Calculated properties

We ran r²SCAN on tetragonal MgTl2SiS4 [I-42m] and found that its hole effective mass (harmonic mean over directions) is 0.719 m_0.
When trigonal RbScSe2 [P-3m1] is calculated with TASK, the hole effective mass (harmonic mean over directions) is 0.481 m_0.
We ran LDA on cubic CsK2P [Fm-3m] (remark: doubtful) and found that its hole effective mass (harmonic mean over directions) is 0.769 m_0.
We ran PBEsol on orthorhombic Li2Na2HfTe4 [C222] (remark: doubtful) and found that its hole effective mass (harmonic mean over directions) is 3.339 m_0.
When tetragonal LaSb2O4Cl [P4/mmm] is calculated with r²SCAN, the hole effective mass (harmonic mean over directions) is 0.815 m_0.
When BaO4I2 [Ccce] is calculated with r²SCAN, the hole effective mass (harmonic mean over directions) is 1.248 m_0 and the max. Γ phonon freq. (computed cell) is 732.9 cm⁻¹.
We ran LDA on monoclinic Hg2Te2SeS3 [Cm] and found that its hole effective mass (harmonic mean over directions) is 0.652 m_0.
We ran HISS on monoclinic RbKLiBi [P21/m] and found that its hole effective mass (harmonic mean over directions) is 1.992 m_0, its Hill shear modulus is 7.41 GPa, its Hill-averaged Young's modulus is 18.71 GPa, its max. Γ phonon freq. (computed cell) is 426.0 cm⁻¹, its ΔH_mix relative to Rb2LiBi (Cmcm) and K2LiBi (Cmcm) is 0.552 meV atom⁻¹ and its Poisson's ratio (Hill) is 0.262.
When tetragonal Mg2SnSiN4 [I-42m] is calculated with r²SCAN+D3(BJ), the hole effective mass (harmonic mean over directions) is 1.382 m_0.
We ran PBEsol on monoclinic Na3Cu2AuC6 [C2/m] and found that its hole effective mass (harmonic mean over directions) is 1.331 m_0, its Hill shear modulus is 23.89 GPa, its Hill-averaged Young's modulus is 61.37 GPa, its max. Γ phonon freq. (computed cell) is 1977 cm⁻¹, its Poisson's ratio (Hill) is 0.284 and its longitudinal wave velocity of the polycrystalline aggregate is 4.607 km/s.
We ran PBEsol+D3 on CaMg5P4 [P-3m1] and found that its hole effective mass (harmonic mean over directions) is 0.301 m_0.
When NaInAs2O7 [C2] is calculated with PBEsol (remark: doubtful), the hole effective mass (harmonic mean over directions) is 3.171 m_0.
We ran TM on rhombohedral TlTaF6 [R-3] (remark: doubtful) and found that its hole effective mass (harmonic mean over directions) is 0.975 m_0.
We ran N12 on trigonal InGaAlAs3 [P3m1] (remark: doubtful: the gap is so narrow that the bands may be inverted) and found that its hole effective mass (harmonic mean over directions) is 0.076 m_0.
When monoclinic Hg3Se2Te [C2] is calculated with PBEsol+SOC (remark: doubtful: the gap is so narrow that the bands may be inverted), the hole effective mass (harmonic mean over directions) is 0.428 m_0.
When cubic BaIn2O4 [Fd-3m] is calculated with r²SCAN+D3(BJ) (remark: doubtful), the hole effective mass (harmonic mean over directions) is 4.436 m_0.
We ran r²SCAN on monoclinic Li2Tl2STe3 [C2] and found that its hole effective mass (harmonic mean over directions) is 0.295 m_0.
When rhombohedral ZnAlPS [R3m] is calculated with PBEsol, the hole effective mass (harmonic mean over directions) is 0.359 m_0, the Hill shear modulus is 40.49 GPa, the Hill-averaged Young's modulus is 104.2 GPa, the C11 is 143.3 GPa and the C12 is 53.87 GPa.
We ran PBEsol+D3 on tetragonal Sr2CdO2ClBr [I4mm] and found that its hole effective mass (harmonic mean over directions) is 0.604 m_0.
When tetragonal NaAgC2 [P4/mmm] is calculated with vdW-DF2, the hole effective mass (harmonic mean over directions) is 0.998 m_0, the Hill shear modulus is 17.20 GPa, the Hill-averaged Young's modulus is 44.55 GPa, the C11 is 42.49 GPa and the C12 is 11.26 GPa.
When monoclinic Ag5BiF8 [C2/m] is calculated with PBEsol (remark: doubtful), the hole effective mass (harmonic mean over directions) is 5.200 m_0.
We ran r²SCAN on monoclinic KNa5H4F2 [Cm] (remark: doubtful) and found that its hole effective mass (harmonic mean over directions) is 2.805 m_0.
When monoclinic KNaH4N2 [Pm] is calculated with PBEsol (remark: doubtful), the hole effective mass (harmonic mean over directions) is 2.355 m_0.
When rhombohedral CdScAsS [R3m] is calculated with AM05, the hole effective mass (harmonic mean over directions) is 1.565 m_0.